Calculated properties

formula	space group	case	method	remark	formation energy [eV]
ZrWC	P3m1	neutral H interstitial, 27-atom cell, from the pure elements	PBE	doubtful: it includes the strain energy of another functional's geometry	-0.62
tetragonal PbSiGe2	P-4m2, No. 115	neutral F_i defect, 32-atom host supercell, chemical potentials taken from the elemental phases	PBEsol	-	-2.18
trigonal Ta2Mo2SSe7	P3m1, No. 156	neutral V_Mo defect (site 1 of 2), 36-atom host supercell, chemical potentials taken from the elemental phases	PBE+D3(BJ)	-	5.48
TaWTe4	P-6m2	neutral Ta vacancy, 24-atom cell, from the pure elements	optB88-vdW	doubtful: it includes the strain energy of another functional's geometry	1.58
trigonal W2S3Se	P3m1, No. 156	neutral V_W defect (next to 6 S), 24-atom host supercell, chemical potentials taken from the elemental phases	PET-OMat-S+D3(BJ) (machine-learned potential)	-	6.19
TaNbO3	Cm	neutral O interstitial, 30-atom cell, from the pure elements	SevenNet-0 (machine-learned potential)	-	-1.23
BiIr2NbS8	-	neutral V_S defect (site 5 of 8) in a sheet, 36-atom host supercell, chemical potentials taken from the elemental phases	r2SCAN	-	0.93
trigonal Al2BAs3	P3m1, No. 156	neutral As_Al defect (site 2 of 2), 24-atom host supercell, chemical potentials taken from the elemental phases	PBE	-	2.23
FeB-type hafnium monosilicide	Pnma, No. 62	neutral B_i defect, supercell size: 32 atoms, chemical potential limit: Si-rich	RPBE	doubtful: it includes the strain energy of another functional's geometry	1.82
monoclinic La2Y3LuO9	Cm, No. 8	neutral Lu_Y defect (site 3 of 3), 30-atom host supercell, chemical potentials taken from the elemental phases	PET-OMat-S (machine-learned potential)	-	-0.23
Si4GeC3	P-43m	neutral Ge interstitial, 32-atom cell, from the pure elements	PET-OMAD-S (machine-learned potential)	-	3.19
cubic Na6O2BrCl	Fm-3m, No. 225	neutral Br_Cl defect, 40-atom host supercell, chemical potentials taken from the elemental phases	PBEsol	-	0.18